DFT results

With optB88-vdW, we obtain for HfIn2Tl (space group #119) a mean atomic volume of 23 Å^3/atom.
With hybrid DFT (HSE06), we obtain for RhAl3 (space group #59) a calculated band-gap energy of 0.0 eV.
Calculations on Cs2NaTlF6 (space group Fm-3m) with hybrid DFT (HSE06) yield a wavenumber of the lowest-lying optical phonon at the Brillouin zone centre (negative if imaginary) of 65.91 cm⁻¹.
Calculations on CoNi2Ga3 (space group #123) with OFR2 yield a heat of formation of -0.3 eV per atom.
Calculations on Al4P3As (space group #121) with DFT-PBEsol yield a direction-averaged n(0) of 2.936.
With TM, we obtain for Y3Au3Ag3Al2Ga (space group #44) a calculated band-gap energy of 0.0 eV.
Calculations on CdI2-type SiS2 (-0.5% [11-20] uniaxial strain) with rev-vdW-DF2 yield a wavenumber of the lowest-lying optical phonon at the Brillouin zone centre (negative if imaginary) of 228.7 cm⁻¹, an isotropic average of the lattice thermal conductivity tensor at 300 K of 23.41 W/m-K, a 300 K lattice thermal conductivity (LTC) transverse to the c axis of 33.68 W/m-K, a phonon thermal conductivity along the c-axis at 300 K of 2.869 W/m-K and a κl,avg (300 K, no isotope scattering) of 23.73 W/m-K.
Calculations on RhPSe (space group #198) with DSH yield a calculated band-gap energy of 1.7 eV.